Calculations on Ag2SiTe3 (space group Cmc21) with r²SCAN+rVV10 and r²SCAN yield a centre wavenumber of the strongest Raman band of 135 1/cm, a Raman peak area percent (strongest line) of 23, an absolute Raman scattering efficiency of the strongest line of 8700 ×10⁻⁹ per cm per sr, a differential Raman cross section per unit volume summed over all lines of 38000 ×10⁻⁹ per cm per sr and an average electronic contribution to the dielectric constant of 10.17.
With r²SCAN+rVV10, we obtain for Ba3Si2P4 (space group C2/c) (at 300 kelvin) a 50% quantile of the κL-weighted phonon frequency distribution of 33 1/cm and a 90% quantile of the κL-weighted phonon frequency distribution of 107 1/cm.
With r²SCAN+U and HSE06, we obtain for BaLaNiNbO6 (space group P1) a highest electromechanical coupling k² in the thickness-shear mode of 2.9 %, a maximum clamped-film piezoelectric constant e31,f of 0.82 C/m2 and a highest piezoelectric harvester figure of merit of 2.1 GPa.
With r²SCAN and r²SCAN+rVV10, we obtain for MgZnSe2 (space group P-4m2) a high-frequency dielectric constant of 5.22, a phonon contribution to the static permittivity of 2.74, an optical refractive index of 2.28, a birefringence of 0.031, a normal-incidence reflectance below the band gap of 0.153 and an electronic contribution to the polarizability of 13.5 Å³ per formula unit.
Calculations on holes in AuO (space group C2/c) with r²SCAN with spin–orbit coupling (remark: The undoped crystal's own electrons and holes change the coefficient by 10 μV/K or more up to 10²⁰ per cm³ at 300 K, up to 10²¹ at 600 K and up to 10²¹ at 900 K, and the second set's often at heavier doping and lower temperature too. Those values, of which some even have their sign reversed, hang on the overlap, and on giving electrons and holes the same relaxation time. r2SCAN can close a real gap. HSE06 gives these bands a gap of 0.08 eV) yield a thermopower S with 1e+18 carriers/cm³ at 900 K of -5 μV K⁻¹, a thermopower S with 1e+19 carriers/cm³ at 900 K of -5 μV K⁻¹, a thermopower S with 1e+20 carriers/cm³ at 900 K of 0 μV K⁻¹ and a thermopower S with 1e+21 carriers/cm³ at 900 K of 40 μV K⁻¹.
With r²SCAN, we obtain for RbFe2S3 (space group Cmcm) (at 600 K) a wavenumber below which modes carry 50% of the heat in a polycrystal with 100 nm grains of 82 1/cm and a wavenumber below which modes carry 90% of the heat in a polycrystal with 100 nm grains of 193 1/cm.
Calculations on BaCuMgF7 (space group P21/c) (at 300 kelvin) with r²SCAN yield a wavenumber below which modes carry 50% of the heat in a polycrystal with 100 nm grains of 49 1/cm and a wavenumber below which modes carry 90% of the heat in a polycrystal with 100 nm grains of 202 1/cm.
Calculations on ZrS2 (space group R-3m) with r²SCAN+rVV10 yield a root-mean-square displacement of zirconium along the c axis at 298 K of 0.124 Å, an rms thermal displacement of Zr atoms normal to the c axis at 298 K of 0.076 Å, a root-mean-square displacement of sulfur along the c axis at 298 K of 0.089 Å and an rms thermal displacement of S atoms normal to the c axis at 298 K of 0.084 Å.
Calculations on epsilon-Ag3Sn with r²SCAN yield a per-axis rms displacement of Ag atoms from equilibrium at 0 K of 0.045 Å and a per-axis rms displacement of Sn atoms from equilibrium at 0 K of 0.041 Å.
With r²SCAN, we obtain for RbEu(SO4)2 (space group C2/c) (at 300 kelvin) a median group velocity of heat-carrying phonons along the direction of highest thermal conductivity of 1.5 km/s and a median lifetime of heat-carrying phonons along the direction of highest thermal conductivity of 5.0 ps.
With r²SCAN with spin–orbit coupling, we obtain for BiAlS3 (space group P21/c) a ratio of electrical conductivity to relaxation time at 900 K without doping of 6.9e-05 ×10¹⁸ per Ω m s.
Calculations on IrSF (space group R3m) (at 600 kelvin) with r²SCAN+rVV10 yield a median MFP of heat-carrying phonons of 40 nm, a median group velocity vg of the heat carriers of 2.9 km/s and a median relaxation time of heat-carrying phonons of 13 ps.